Task: estimate the optB88-vdW result for TlGaSeTe (space group No. 160).
Answer: E$_{form}$ -0.24 eV atom⁻¹

Task: estimate the MACE-MPA-0 (machine-learned potential) result for Ge2Bi2Se2Te3 (space group Cm).
Answer: E$_{form}$ -0.19 eV atom⁻¹

Q: What does optB86b-vdW give for HfSiC$_2$ (space group No. 156)?
A: The E$_{form}$ is -0.14 eV atom⁻¹.

Task: estimate the TPSS result for Zr$_2$CN (space group No. 12) (remark: doubtful: it includes the strain energy of another functional's geometry).
Answer: E$_{form}$ -1.50 eV atom⁻¹

Task: estimate the r²SCAN result for ReTe2 (space group P63/mmc) (remark: doubtful: it includes the strain energy of another functional's geometry).
Answer: E$_{form}$ 0.14 eV atom⁻¹

Q: What does SevenNet-l3i5 (machine-learned potential) give for delta-Al3Pd2 (space group P-3m1)?
A: The E$_{form}$ is -0.78 eV atom⁻¹.

Task: estimate the PBE+U result for Li2CdVF7 (space group Imma).
Answer: E$_{form}$ -2.93 eV atom⁻¹

Task: estimate the PBE result for Sn$_5$Bi$_3$ (space group No. 160).
Answer: E$_{form}$ 0.07 eV atom⁻¹

Q: What does r²SCAN give for HfSeTe (space group No. 186) (remark: doubtful: it includes the strain energy of another functional's geometry)?
A: The E$_{form}$ is -1.10 eV atom⁻¹.

Task: estimate the SevenNet-l3i5 (machine-learned potential) result for ordered Ge$_{0.5}$Si$_{0.5}$O$_2$ (space group No. 3).
Answer: E$_{form}$ -2.19 eV atom⁻¹

Q: What does PBEsol give for TlSc3N (space group Pm-3m, #221)?
A: The E$_{form}$ is -1.20 eV atom⁻¹.

Task: estimate the LDA result for ZrMoS4 (space group P-6m2).
Answer: E$_{form}$ -1.22 eV atom⁻¹

Q: What does PET-OMat-S (machine-learned potential) give for Ru$_2$CoPtSi$_8$ (space group No. 10)?
A: The E$_{form}$ is -0.38 eV atom⁻¹.

Q: What does LDA give for Sc$_2$Ge$_2$S$_5$ (space group No. 164) (remark: doubtful: it includes the strain energy of another functional's geometry)?
A: The E$_{form}$ is -1.25 eV atom⁻¹.

Task: estimate the PBE result for Sr$_2$Ni$_2$Sn (space group No. 15).
Answer: E$_{form}$ -0.28 eV atom⁻¹

Q: What does LDA give for GaBSb$_2$ (space group No. 160)?
A: The E$_{form}$ is 0.28 eV atom⁻¹.

Q: What does LDA give for MgAgP (space group P-62m)?
A: The E$_{form}$ is -0.34 eV atom⁻¹.

Task: estimate the LDA result for ordered Cd$_{0.5}$Zn$_{0.5}$S (space group No. 187) (input structure: Amm2 (No. 38)).
Answer: E$_{form}$ -0.59 eV atom⁻¹

Measurements on Nb2O5 (phase not stated) find a formation enthalpy of -463.2 kcal/mol, or -2.869 eV/atom (298 K).
Q: What does PBEsol give for Nb$_2$O$_5$ (niobium pentoxide) (space group No. 139) (remark: doubtful: it includes the strain energy of another functional's geometry)?
A: The E$_{form}$ is -2.59 eV atom⁻¹.

Task: estimate the PET-OMAD-S (machine-learned potential) result for CsBaInP$_2$ (space group No. 115).
Answer: E$_{form}$ -0.34 eV atom⁻¹

Task: estimate the PET-OMat-S (machine-learned potential) result for CuAl$_3$ (space group No. 221).
Answer: E$_{form}$ -0.03 eV atom⁻¹

Task: estimate the MACE-MPA-0 (machine-learned potential) result for SmSbTe (space group No. 129).
Answer: E$_{form}$ -1.18 eV atom⁻¹

Q: What does PBEsol give for KLaCrO$_4$ (space group No. 65) (magnetic ordering: ferromagnetic) (remark: doubtful: it includes the strain energy of another functional's geometry)?
A: The E$_{form}$ is -2.45 eV atom⁻¹.

Task: estimate the PBE result for Ba$_6$SnSiO$_{10}$ (space group No. 121) (remark: doubtful: it includes the strain energy of another functional's geometry).
Answer: E$_{form}$ -2.51 eV atom⁻¹